Computed values

Formula	Space group	System	Functional	Remark	⁹¹Zr quadrupole coupling constant C_Q [MHz]
monoclinic ZrO2	P21/c, No. 14	Co at the Zr position (CoZr), charge -2, spin 3/2, about C1 symmetry, nucleus: Zr with 7 O at 1.97 to 2.34 Å, 3.85 Å from the atom with the most spin	PBEsol on HSE06 geometries	not checked against measurements	-22.8